First-principles data

DFT-r2SCAN predicts that cubic CoSi [P2_13, no. 198] (B20 structure, in tension along [111], other stresses relaxed) has a length of the most stretched Co–Si bond at 0% tensile strain of 2.292 Å, a length of the most stretched Co–Si bond at 1% tensile strain of 2.312 Å, a length of the most stretched Co–Si bond at 2.5% tensile strain of 2.342 Å, a length of the most stretched Co–Si bond at 5% tensile strain of 2.395 Å, a length of the most stretched Co–Si bond at 7.5% tensile strain of 2.452 Å and a length of the most stretched Co–Si bond at 10% tensile strain of 2.513 Å.